Crystal	Symmetry	Method	Calculated bandgap with any SOC correction, minus the depth of the hole polaron level [eV]
MoCaSr2O6	P21/c, #14	derived from HSE06, and from the study of self-trapping (r2SCAN, with the carrier's self-interaction removed), with any spin-orbit correction	1.72
kieserite (MgSO4·H2O)	-	derived from HSE06, and from the study of self-trapping (r2SCAN+rVV10, with the carrier's self-interaction removed), with any spin-orbit correction	5.42
Bi3YO6	R-3, #148	derived from HSE06, and from the study of self-trapping (r2SCAN, with the carrier's self-interaction removed), with any spin-orbit correction	1.84
Bi3NaO4I2	Amm2, #38	derived from HSE06, and from the study of self-trapping (r2SCAN, with the carrier's self-interaction removed), with any spin-orbit correction	1.24
C12N2F10	C2/c	derived from HSE06, and from the study of self-trapping (r2SCAN+rVV10, with the carrier's self-interaction removed), with any spin-orbit correction	1.43
BaGeTeO6	P312, #149	derived from HSE06, and from the study of self-trapping (r2SCAN, with the carrier's self-interaction removed), with any spin-orbit correction	2.33
CuPbAsO4	P-1, #2	derived from HSE06, and from the study of self-trapping (r2SCAN+rVV10, with the carrier's self-interaction removed), with any spin-orbit correction	2.12
Hf3Ba2O8	C2/m, #12	derived from HSE06, and from the study of self-trapping (r2SCAN, with the carrier's self-interaction removed), with any spin-orbit correction	3.50
Ca4NCl5	C2/m	derived from HSE06, and from the study of self-trapping (r2SCAN+rVV10, with the carrier's self-interaction removed), with any spin-orbit correction	2.34
GeTe2O6	P21/c, #14	derived from HSE06, and from the study of self-trapping (r2SCAN, with the carrier's self-interaction removed), with any spin-orbit correction	3.53
Mg2CdSeS2	Cmc21	derived from HSE06, and from the study of self-trapping (r2SCAN, with the carrier's self-interaction removed), with any spin-orbit correction	1.91
CaBa2O3	P-3m1, #164	derived from HSE06, and from the study of self-trapping (r2SCAN, with the carrier's self-interaction removed), with any spin-orbit correction	2.32
C5H9ON	P21/c, #14	derived from HSE06, and from the study of self-trapping (r2SCAN+rVV10, with the carrier's self-interaction removed), with any spin-orbit correction	4.50
corundum-type Nb2Mg4O9	-	derived from HSE06, and from the study of self-trapping (r2SCAN, with the carrier's self-interaction removed), with any spin-orbit correction	3.06
sodium zinc orthosilicate (Na2ZnSiO4)	Pc, #7	derived from HSE06, and from the study of self-trapping (r2SCAN, with the carrier's self-interaction removed), with any spin-orbit correction	3.36
TlTiSbO6	P312	derived from HSE06, and from the study of self-trapping (r2SCAN, with the carrier's self-interaction removed), with any spin-orbit correction	1.44